First-principles data

compound, case, method, remark, ¹¹⁵In quadrupolar coupling constant C_Q [MHz], electric-field-gradient (EFG) asymmetry η
In-Zn-O in the amorphous phase (In:Zn at. ratio 2:1), "In atom (bonded to 6 O at 2.08 to 2.30 Å), melt-quench model no. 3, without defects", DFT-r2SCAN, "such values missed their lab check, which had only other elements; a learned potential made the glass", -167, 0.57